DFT results

Q: What does r2SCAN+rVV10 give for Ba6As3P (space group P21/c)?
A: The hole effective mass along b is 1.1 mₑ, the hole effective mass along [100] is 1.4 mₑ and the effective hole mass along the ab-plane normal is 9.0 mₑ.

Q: What does r2SCAN+rVV10 give for RbNaInCl3 (space group P21/m)?
A: The hole effective mass along b is 7.2 mₑ and the effective mass of holes in a direction inclined at 10° to [101] is 23 mₑ.

Q: What does r²SCAN give for LiTlSe2O8 (space group No. 12)?
A: The hole effective mass along b is 1.4 mₑ, the m* of holes at 16° from the c-axis is 4.6 mₑ and the hole effective mass at 16° from the normal to the bc plane is 6.2 mₑ.

Task: estimate the r2SCAN+rVV10 result for UAgCsSe3 (space group No. 63).
Answer: hole effective mass along [100] 0.83 mₑ, effective hole mass along the crystallographic c axis 2.4 mₑ and hole effective mass along b 31 mₑ

Q: What does r²SCAN give for Sr2MgGe2O7 (space group P-421m)?
A: The hole effective mass in the ab plane is 15 mₑ and the effective hole mass along the crystallographic c axis is 5.3 mₑ.

Q: What does r²SCAN give for RaZn2P2 (space group I4/mmm)?
A: The hole effective mass in the ab plane is 0.92 mₑ and the effective hole mass along the crystallographic c axis is 0.24 mₑ.

Task: estimate the r2SCAN+rVV10 result for CuCaK2Cl5 (space group No. 36).
Answer: hole effective mass along [100] 1.2 mₑ and effective hole mass along the crystallographic c axis 8.5 mₑ

Q: What does r2SCAN+rVV10 give for Rb2PmBiS4 (space group P2/m)?
A: The hole effective mass along [100] is 0.32 mₑ, the hole effective mass along b is 2.4 mₑ and the effective hole mass along the ab-plane normal is 3.8 mₑ.

Q: What does r2SCAN+rVV10 give for Ba3P2S8 (space group P21/c)?
A: The hole effective mass along b is 0.62 mₑ, the effective hole mass along the crystallographic c axis is 1.0 mₑ and the hole effective mass along [100] is 40 mₑ.

Task: estimate the r2SCAN+rVV10 result for Mg2I3Br (space group No. 12).
Answer: hole effective mass along b 0.37 mₑ, hole effective mass along [100] 2.3 mₑ and effective hole mass along the ab-plane normal 30 mₑ

Task: estimate the r2SCAN+rVV10 result for Cu2Cs3Cl5 (space group No. 62).
Answer: hole effective mass along b 38 mₑ

Task: estimate the r2SCAN+rVV10 result for CdCON2H4Cl2 (space group P-1).
Answer: m* of holes at 15° from the c-axis 8.0 mₑ, hole effective mass m_h* at 30° from [100] 20 mₑ and effective mass of holes in a direction inclined at 20° to [1−10] 31 mₑ

Task: estimate the r²SCAN result for Sr3Cs4F10 (space group No. 139).
Answer: hole effective mass in the ab plane 42 mₑ

Task: estimate the r2SCAN+U result for MgMn2O4 (space group Cm).
Answer: hole effective mass along b 1.4 mₑ and hole effective mass m_h* at 18° from the (001) normal 1.9 mₑ

Q: What does r²SCAN give for C2AS (space group No. 4)?
A: The hole effective mass along [100] is 2.2 mₑ, the hole effective mass along b is 6.2 mₑ and the effective hole mass along the crystallographic c axis is 18 mₑ.

Q: What does r2SCAN+rVV10 give for C13H12Cl2N4OPb (space group No. 2)?
A: The effective mass of holes in a direction inclined at 5° to [101] is 2.2 mₑ, the effective mass of holes in a direction inclined at 14° to [10−1] is 5.4 mₑ and the hole effective mass at 4° from the normal to the ac plane is 44 mₑ.